First-principles data

MgC5P2H16O9Cl2 (P-1), neutral O vacancy (site 1 of 9), 70-site supercell, all Δμ = 0 relative to the elemental phases | HSE06+D3(BJ) (remark: doubtful: it includes the strain energy of another functional's geometry) | ΔEf: 3.5 eV
TiGe3O8 (P2/m), neutral Ge vacancy (site 1 of 2), 48-atom cell | PBEsol (remark: doubtful: the moment doesn't fit the electron count, so bands are partly filled on this k-mesh) | computed widest band gap in the vicinity of the Fermi level: 1.701 eV | computed highest occupied to lowest unoccupied eigenvalue gap: 0.000 eV
S4TaW (P-6m2), neutral S vacancy (next to 3 Ta), 24-atom supercell | optB88-vdW | electronic DOS in a window of about ±0.4 eV centered on the Fermi energy: 0.233 states/eV per atom
H4Hf4I4SeTe3 (R3m) | rVV10 | B0: 38 GPa